First-principles data

Rb2PbCl4 (space group Pbam) | r²SCAN+SOC | spin splitting of the valence band 0.00 meV | VB spin-splitting coefficient α 0.00 eV Å | conduction-band spin splitting 0.00 meV | spin-splitting coefficient α for conduction electrons 0.00 eV Å
C$_{7}$H$_{8}$CdN$_{4}$O$_{5}$S (space group P2$_{1}$, No. 4) | r²SCAN+SOC | spin splitting of the valence band 3 meV | conduction-band spin splitting 0.00 meV
CuScSnTe3 (space group Pnma) | r²SCAN+SOC | spin splitting of the valence band 0.00 meV | VB spin-splitting coefficient α 0.00 eV Å | conduction-band spin splitting 0.00 meV | spin-splitting coefficient α for conduction electrons 0.00 eV Å
C13H11CdCl2NO5 (space group P21) | r²SCAN+SOC | spin splitting of the valence band 3 meV | conduction-band spin splitting 0.00 meV
IrAgI$_{4}$ (space group C2/m, No. 12) | r²SCAN+SOC | spin splitting of the valence band 0.00 meV | VB spin-splitting coefficient α 0.00 eV Å | conduction-band spin splitting 0.00 meV | spin-splitting coefficient α for conduction electrons 0.00 eV Å
LiAg2AsBr6 (space group R3) | r²SCAN+SOC | spin splitting of the valence band 6 meV | VB spin-splitting coefficient α 0.10 eV Å | conduction-band spin splitting 26 meV | spin-splitting coefficient α for conduction electrons 0.33 eV Å
ZnC$_{6}$H$_{2}$O$_{4}$N$_{2}$·2H$_{2}$O (space group P$\bar{1}$, No. 2) | r²SCAN+SOC | spin splitting of the valence band 0.00 meV | VB spin-splitting coefficient α 0.00 eV Å | conduction-band spin splitting 0.00 meV | spin-splitting coefficient α for conduction electrons 0.00 eV Å
Li$_{2}$SH$_{2}$Se (space group Pm, No. 6) | r²SCAN+SOC | spin splitting of the valence band 0.00 meV | conduction-band spin splitting 0.00 meV | spin-splitting coefficient α for conduction electrons 0.08 eV Å
cubic perovskite PbRbF$_{3}$ (space group Pm$\bar{3}$m, No. 221) | r²SCAN+SOC | spin splitting of the valence band 0.00 meV | VB spin-splitting coefficient α 0.00 eV Å | conduction-band spin splitting 0.00 meV | spin-splitting coefficient α for conduction electrons 0.00 eV Å
Na$_{2}$IO$_{4}$H (space group Pmn2$_{1}$, No. 31) | r²SCAN+SOC | spin splitting of the valence band 18 meV | conduction-band spin splitting 20 meV | spin-splitting coefficient α for conduction electrons 0.22 eV Å
AlH$_{2}$P$_{3}$O$_{10}$·2H$_{2}$O (space group P2/c, No. 13) | r²SCAN+SOC | spin splitting of the valence band 0.00 meV | VB spin-splitting coefficient α 0.00 eV Å | conduction-band spin splitting 0.00 meV | spin-splitting coefficient α for conduction electrons 0.00 eV Å
C13H15ClN2O (space group P21) | r²SCAN+SOC | spin splitting of the valence band 0.00 meV | conduction-band spin splitting 0.00 meV